Formula; Space group; System; Functional; Remark; Result
gas-phase reaction MoO2F2 → MoO2F + F; -; -; a collision-limit estimate on PBE0-D3(BJ) with Lindemann falloff; not checked against measurements; decadic logarithm of the maximum rate coefficient in s⁻¹ at 300 °C in 100 Pa of N₂ -32.2
amorphous Al2O3 with 7.2 OH per nm²; -; MoOCl4 adsorbed, 1.11 nm² cell; r2SCAN+rVV10; "not checked against measurements; includes a surface proton's move; one patch of a glass that a learned potential made; the slab has a lower form"; molecular E_ads, negative for exothermic adsorption -1.62 eV
pristine (100) surface of TiN; -; "reaction [CH3O]* + Mo(NtBu)2(NMe2)2 → NMe2* + [CH3O]Mo(NtBu)2(NMe2) (Mo(NtBu)2(NMe2)2 = bis(tert-butylimido)bis(dimethylamido)molybdenum) at a full inhibitor layer of trimethoxy(propyl)silane (bound by Si(nPr)(OMe)3 → SiC5H13O2* + CH3O*; 1.7 per nm²), in-plane cell area 1.78 nm², pressure of the gas 10 Pa"; transition-state theory on r2SCAN+rVV10; "not checked against measurements; a higher saddle may lie on the way; an unconfirmed saddle; with estimated vibrations"; "log10 of the rate constant of the reverse reaction in s⁻¹ at 250 °C 4.7; log10 of the reaction probability at 250 °C -22.1"
ZnO; P63mc; wurtzite structure, in shear on (0001) along [2-1-10], other stresses relaxed; r²SCAN; on a k-mesh that may miss the band edges; "calculated band gap at 0% shear strain 1.23 eV; calculated band gap at 1.4% shear strain 1.23 eV; calculated band gap at 3.5% shear strain 1.21 eV; calculated band gap at 7% shear strain 1.18 eV; calculated band gap at 10.5% shear strain 1.14 eV; calculated band gap at 14% shear strain 1.10 eV"
amorphous In-Ga-Zn oxide (In:Ga:Zn = 3:1:1); -; "O atom (bonded to 4 In; 3.93 Å from the defect) at an O vacancy (charge +2; the missing O was bonded to 1 In and 2 Ga; nearest metals Ga at 2.0 Å, In at 2.1 Å, Ga at 2.3 Å, Zn at 2.7 Å and In at 3.4 Å)"; r²SCAN; "such values missed their lab check; a learned potential made the glass"; "electric quadrupole coupling constant C_Q of the O-17 nucleus -1.89 MHz; electric field gradient asymmetry parameter 0.36"
CsCl-type RuSi(110) under a thin melt-quenched Al2O3 layer; -; layer of 52 atoms per nm², mean of 2 samples, 96 Å² surface cell; LAK + Boltzmann transport; "the same calculation in r2SCAN missed its lab check on pure metals; a learned potential made the layer; a wider cell would probably scatter more"; "1 - p (0 for a specular surface) 0.477; surface-scattering contribution to the resistivity–thickness product per surface, thick-film limit, averaged over current directions 15.43 μΩ cm nm; resistivity size-effect coefficient per surface, Δρ × t, thick-film limit, transport along [001] 14.46 μΩ cm nm; resistivity size-effect coefficient per surface, Δρ × t, thick-film limit, transport along [11̄0] 16.42 μΩ cm nm"
clean Si(001)-2×1, strained by +3.0% in its plane; -; reaction AsH3(g) → AsH2* + H* (dissociative adsorption) at the two atoms of one dimer (bare Si and bare Si), 2.51 nm² cell; HSE06-D3(BJ)//r2SCAN+rVV10; r2SCAN+rVV10 missed its lab check on barriers; "activation barrier relative to the adsorbed state 0.57 eV; ETS − E(separated reactants) -0.58 eV; Ea,rev 2.06 eV"
Al-doped monoclinic HfO₂ (P21/c) with Al on 6.25% of cation sites and charge-compensating vacancies on 1.56% of O sites; -; coherent with the (001) plane of the polar phase at 0% biaxial strain, in its own most stable orientation, one SQS supercell (Hf₃₀Al₂O₆₃); HSE06 on r2SCAN+rVV10 geometries; not checked against measurements; relative energy (polar Pca2_1 film = 0) -50.8 meV per formula unit
β-silicon nitride; -; Cr_Si defect, M_tot = 1 μ_B at q = +1, M_tot = 2 μ_B at q = 0; DD-r2SCAN; -; "mass-weighted displacement ΔQ between charge states +1 and 0 0.80 amu^½ Å; max. atomic displacement, +1/0 0.07 Å"
fluorinated m-ZrO₂(1̄11) with 18.0 F/nm²; -; reaction Zr* + 4 F* + Hhfac(g) → Zr vacancy + ZrF3(hfac)(g) + HF(g) at a top Zr atom (originally bonded to already come out onto the surface, 6.4 Å from its site, and has 6 F), on a reconstructed surface, cell area 1.33 nm²; ωB97M-V//r2SCAN+rVV10; "r2SCAN+rVV10 missed its lab check on which materials etch; the surface has many rebuilt forms, and lower ones may exist; the surface is metastable, as it has a lower form"; overall reaction energy per atom removed 2.41 eV
amorphous HfO2 with 6.7 OH per nm²; -; "reaction O-[C4H12NSi]* + HfCp2Cl2 → O-Hf(C5H5)2Cl* + [C4H12NSi]Cl (HfCp2Cl2 = dichlorobis(cyclopentadienyl)hafnium) at a full inhibitor layer of bis(dimethylamino)dimethylsilane (bound by SiMe2(NMe2)2 + H* → SiC4H12N* + C2H7N; 1.7 per nm²), less one molecule per cell,, 1.19 nm² cell"; optB88-vdW//r2SCAN+rVV10; "not checked against measurements; an unconfirmed saddle; one patch of a glass that a learned potential made"; "energy of the transition state with respect to the separated reactants 1.02 eV; activation energy from the adsorbed state 2.58 eV"
InGaZnO4; P2/m; Li on Zn's site next to N on O's site, Ga and Zn ordered in rows, charge -1, spin 1/2, on the O site with 2 Ga and 2 Zn at a mean 2.03 Å, about Cs symmetry, nucleus: O with 2 Ga at 1.85 to 2.09 Å, 1 Zn at 1.95 Å and 1 Li at 1.99 Å, 2.78 Å from the atom with the most spin, mean of 2 alike; HSE; -; l = 1 component of the spin population in the atom's PAW sphere 0.021 electrons